Simulation summary

When P at the Σ5 (310)[001] symmetric tilt grain boundary in fcc Rh (1.09 solute atoms/nm²) is calculated with PBEsol (remark: the same calculation in r2SCAN missed its lab check), the E_seg at the most stable site (reference: most stable site in bulk Rh, negative = bound) is -1.77 eV.